{"compound": "hexagonal CdPbSSe", "space_group": "P6_3mc, No. 186", "method": "DFT-r2SCAN", "hole effective mass (harmonic mean over directions) [m0]": 1.083}
{"compound": "orthorhombic Al5PAs3Sb", "space_group": "Imm2, No. 44", "method": "DFT-r2SCAN", "remark": "doubtful", "hole effective mass (harmonic mean over directions) [m0]": 0.289}